First-principles data

methylated amorphous SiO2 (a model of SiOCH), with 2.8 Si-CH3 and 1.4 OH per nm², reaction O-H* + Si2H6 → O-SiH3* + SiH4, 1.45 nm² cell by HSE06-D3(BJ)//r²SCAN+rVV10 (remark: r2SCAN+rVV10 missed its lab check on barriers; one patch of a glass that a learned potential made; the slab may have a lower form) => energy barrier with respect to the adsorbed state 1.92 eV, ETS − E(separated reactants) 1.35 eV
(2×1) Si(100) with Cl on every dimer atom, one each, etch step (*Si)2SiCl2 → the surface without it + SiCl2(g) (SiCl2 leaving; once the site has reacted with 1 Cl2), surface area of 1.18 nm² per cell by HSE06-D3(BJ)//r²SCAN+rVV10 (remark: r2SCAN+rVV10 missed its lab check on barriers; includes the strain of a crowded layer) => reaction barrier 1.48 eV, transition-state energy relative to the adsorbed products 0.11 eV, overall barrier including desorption (largest rise from any state to a later one) 1.76 eV
amorphous HfO2 with 6.7 OH/nm², reaction O-H* + AlMe2(OiPr) → O-AlMe2* + iPrOH (AlMe2(OiPr) = isopropoxodimethylaluminium), A = 1.19 nm² per cell by HSE06-D3(BJ)//r²SCAN+rVV10 (remark: r2SCAN+rVV10 missed its lab check on barriers; includes a rearrangement of the surface; one patch of a glass that a learned potential made) => energy barrier with respect to the adsorbed state 0.48 eV
bare TiN(100), reaction Mo(PhEt)2 → C16H19Mo* + H* (by C-H scission, with the H going to the surface's N; Mo(PhEt)2 = bis(ethylbenzene)molybdenum), 1.16 nm² cell by RPBE//r²SCAN+rVV10 (remark: r2SCAN+rVV10 missed its lab check on barriers; crowded by its periodic images) => energy barrier with respect to the adsorbed state 1.38 eV
YF3(010), ligand transfer F* + BCl3 → Cl* + BFCl2, which hands Cl to a top Y atom (originally bonded to 8 F), surface area of 1.66 nm² per cell by r²SCAN+rVV10 (remark: this method missed its lab check on barriers; a lower path may exist; the saddle may be that of another motion) => reaction barrier with respect to the adsorbed reactant 0.27 eV, transition-state energy vs. reactants at infinite separation -0.71 eV, transition-state energy relative to the adsorbed products 0.13 eV, overall barrier including desorption (largest rise from any state to a later one) 0.49 eV
β-Si3N4(0001) with respective NH2 and NH surface densities of 6.0 and 6.0 nm⁻², reaction N-SiH3* + N → N-SiH2* + NH (hydrogen abstraction by a radical; following N-H* + SiH3(NiPr2) → N-SiH3* + HNiPr2; the grafted Si is bonded to one NH of the surface), in-plane supercell area of 1.50 nm² by RPBE//r²SCAN+rVV10 (remark: not checked against measurements) => ΔE‡ relative to the adsorbed reactants 0.21 eV, relative energy of the TS (separated reactants = 0) 0.25 eV, reverse energy barrier from the product state before desorption 0.27 eV, overall energy barrier including desorption (largest rise from any state to a subsequent one) 0.25 eV
H-covered 2×2 GaN(0001) with adsorbed N adatoms, reaction In(CH3)3(g) + H* → In(CH3)2* + CH4(g) (exchange with a surface group; the molecule's C atom bonds to the surface group's H atom, and the rest of the molecule stays on the surface) at a surface N adatom, A = 1.05 nm² per surface cell by RPBE//r²SCAN+rVV10 (remark: not checked against measurements) => activation energy with respect to the adsorbed reactant 1.40 eV, saddle-point energy relative to the separated reactants 1.43 eV, energy barrier of the reverse surface reaction, from adsorbed products 1.73 eV, overall energy barrier including desorption (largest rise from any state to a later one) 1.43 eV
clean germanium (001) surface with a 2×1 reconstruction, reaction Ge2H6(g) → GeH3* + GeH3* (dissociative adsorption; the two halves go to facing atoms of two dimer rows) at whichever two nearby dimer atoms give the lowest path (bare Ge and bare Ge), A = 2.56 nm² per surface cell by r²SCAN+rVV10 (remark: this method missed its lab check on barriers) => activation energy with respect to the adsorbed reactant 0.57 eV, saddle-point energy relative to the separated reactants -0.04 eV, reverse activation energy 1.51 eV, energetic span of the reaction path (largest rise from any state to a later one) 0.57 eV